First-principles data

HSE06 (partly with r2SCAN force constants) + T-matrix and Boltzmann transport run on ZB InP, substitutional manganese on the indium site, charge state -1, 5 unpaired electrons, free-carrier scattering neglected (remark: the same calculation in r2SCAN missed its lab check on dopants that give free carriers; the defect's scattering is probably a little low; leaves out scattering by the defect's spin or reorientation; the change in the bonds probably reaches beyond the atoms calculated) finished: defect density threshold for 10% suppression of κ_ph at T = 300 K = 1e+19 per cm³, defect density threshold for 50% suppression of κ_ph at T = 300 K = 1.4e+20 per cm³
r2SCAN + SOC run on LaNi2Al3 in Cmcm, r2SCAN structure, axes c < b < a finished: ballistic conductance per unit area across the (001) plane = 0.347 ×10¹⁵ S/m², ballistic conductance per unit area across the (100) plane = 0.435 ×10¹⁵ S/m², ballistic conductance per unit area across the (010) plane = 0.367 ×10¹⁵ S/m², ballistic conductance per unit area across the (110) plane = 0.400 ×10¹⁵ S/m², ballistic conductance per unit area across the (101) plane = 0.364 ×10¹⁵ S/m², ballistic conductance per unit area across the (011) plane = 0.336 ×10¹⁵ S/m²
rev-vdW-DF2 run on CO2 adsorbed on Si-terminated ZrSi2(021) (axes c < a < b) (remark: this method missed its lab check) finished: adsorption energy (negative values indicate binding) = -0.79 eV, reaction energy to form it from the gases H₂O, CH₄ and H₂ = 1.19 eV
scalar-relativistic r2SCAN run on single gas-phase pair of neutral P and Se atoms, for the lowest-energy unrestricted determinant found finished: number of excess majority-spin electrons at a distance of 0.2 Å = 1, number of excess majority-spin electrons at a distance of 0.25 Å = 5, number of excess majority-spin electrons at a distance of 0.3 Å = 1, number of excess majority-spin electrons at a distance of 0.35 Å = 3, number of excess majority-spin electrons at a distance of 0.4 Å = 3, number of excess majority-spin electrons at a distance of 0.45 Å = 3
DD-RSH-CAM run on sinoite (Si₂ON₂), substitutional germanium on the silicon site (remark: this charge state isn't settled) finished: distance between Ge and its nearest neighbor O in the +1 charge state = 1.75 Å, off-center distance of the Ge dopant, charge state +1 = 0.04 Å, distance between Ge and its nearest neighbor O in the 0 charge state = 1.72 Å, off-center distance of the Ge dopant, charge state 0 = 0.02 Å, distance between Ge and its nearest neighbor N in the -2 charge state = 1.90 Å, off-center distance of the Ge dopant, charge state -2 = 0.43 Å
PBEsol run on polar orthorhombic (Pca21) ZrO2 with Y on 3.12% of the cation sites and V on 3.12% of the cation sites, stress-free, one quasi-random Zr30YVO64 cell, single domain, axis 1 the long one and 3 along the polarization as counted from fluorite (remark: not checked against measurements) finished: elastic modulus C44 = 75 GPa, elastic modulus C55 = 72 GPa, elastic modulus C66 = 106 GPa
r2SCAN+rVV10 run on α-quartz SiO₂(0001) (9.7 geminal silanols per nm²) with adsorbed TaF₅, associative (non-dissociative) adsorption at 0.70 nm⁻² (remark: this method missed its lab check; counts from the monomer, though the vapour can be largely dimers) finished: E_ads (negative for stable adsorption) = -1.25 eV
ωB97M-V/C-PCM//B3LYP-D4 run on Si–N bond rupture upon H₃PO₄ attack on the silicon nitride model compound Si(NH₂)F₂-NH₂ in aqueous media, 1 M etchant, 3 more waters treated explicitly, associative channel (remark: this method missed its lab check) finished: ΔG of the reactant complex vs. separated reactants (25 °C) = 20.9 kJ/mol, first transition-state free energy with respect to infinitely separated reactants (silicon–oxygen bond formation and hydrogen transfer, 25 °C) = 26.9 kJ/mol, ΔG for forming the first intermediate, an adduct, from the separate reactants at 25 °C = 29.4 kJ/mol, G(INT2, adduct) − G(separated reactants) at 25 °C = -32.7 kJ/mol, Gibbs free energy change for forming the third intermediate (adduct) from the isolated reactants at 25 °C = -36.6 kJ/mol, free energy of the H-transfer transition state TS3 relative to the isolated reactants at 25 °C = -10.0 kJ/mol
RPBE run on fcc Rh symmetric tilt Σ5 (310)/[001] GB with Ta solute, 1 solute atom per 0.91 nm² (remark: only its sign in r2SCAN was checked against measurements) finished: Rice-Wang strengthening energy per solute atom (positive = strengthening, negative = embrittling), solute in its most stable site on either fracture surface = -0.15 eV
harmonic transition-state theory on r2SCAN+rVV10//rev-vdW-DF2 run on reaction Mo((CH3)3CN)* → MoN* + CH3C(CH3)CH3* on Mo/N-terminated β-Mo2N(001) (remark: the same calculation in rev-vdW-DF2 missed its lab check on barriers; the barrier may be too low, as DFT didn't follow the whole path) finished: log10 k_b (s⁻¹ per site, unit coverages) at 300 °C = -1.5
HSE06 run on Si dangling bond (backed by two Si and one O) with added H near the interface of SiO2 on Si(001) (model 3), distance from interface 2 into the Si: 0.8 Å (remark: one site in one model; a lower structure may be missing; this method missed its lab check) finished: binding energy ΔE_b at E_F − E_V(Si) = 0 (reference: H interstitial 8.3 Å into the Si, positive for a bound state) = 1.40 eV, E_b (relative to H_i at 8.3 Å depth in Si, E_F = E_V + E_g/2 of Si, positive if bound) = 2.51 eV, energy gained on trapping H from an interstitial site 8.3 Å deep in the Si with E_F at the bottom of the Si conduction band = 2.34 eV
r²SCAN run on an O vacancy near the interface of orthorhombic Hf0.5Zr0.5O2(100) on amorphous SiO2, 5.7 Å into the orthorhombic Hf0.5Zr0.5O2 from interface 2, at a site bonded to 2 Hf + 1 Zr (remark: one site in one model; a nearby site is lower; a lower state of another sort isn't counted; the same calculation in HSE06 missed its lab check) finished: U_eff (q = 0) = 0.96 eV
r2SCAN+rVV10 run on one Re atom on free-standing graphene with a divacancy, where it lands (remark: this method missed its lab check) finished: out-of-plane distance from the centre plane of the sheet = 0.84 Å
r2SCAN+rVV10 run on short-circuited Ru(0001)/Hf₀.₅Zr₀.₅O₂(111)/Ru(0001) capacitor with a polar Pca2_1 film, 6 cation planes thick, ordered alloy, hcp Ru strained to fit the film, abrupt single-domain model, polarization counted from cubic fluorite, polarized from bottom to top, with one added H atom just above cation plane 1 from the bottom (by its place in the cubic fluorite), one per 45 Å², neutral cell, planes counted from the interface that the polarization points away from (remark: not checked against measurements) finished: out-of-plane polar shift between the cation and anion sublattices at cation layer 1 = 0.06 Å, out-of-plane polar shift between the cation and anion sublattices at cation layer 2 = 0.20 Å, out-of-plane polar shift between the cation and anion sublattices at cation layer 3 = 0.19 Å, out-of-plane polar shift between the cation and anion sublattices at cation layer 4 = 0.19 Å, out-of-plane polar shift between the cation and anion sublattices at cation layer 5 = 0.19 Å, out-of-plane polar shift between the cation and anion sublattices at cation layer 6 = 0.25 Å
HSE06-D3(BJ)//r2SCAN+rVV10 with a ωB97M-V cluster correction run on H-covered Si(001)-2×1, reaction H(g) + H* → H2(g) (abstraction by a radical) at a surface Ge atom next to Si, 2.36 nm² surface cell (remark: not checked against measurements) finished: energy of the separated products relative to the separated reactants = -1.41 eV, E(adsorbed products) − E(separated reactants), before desorption = -1.45 eV, desorption energy of the volatile product = 0.03 eV
ωB97M-V//PBE0-D3(BJ) run on gas-phase reaction W(NEtMe)6 + H2O → W(NEtMe)5(OH) + HNEtMe (remark: not checked against measurements) finished: ΔH_rxn at 298 K = -49.4 kJ/mol, ΔG (298 K, 1 bar) = -68 kJ/mol, ΔG (500 K, 1 bar) = -79 kJ/mol, ΔG (700 K, 1 bar) = -90 kJ/mol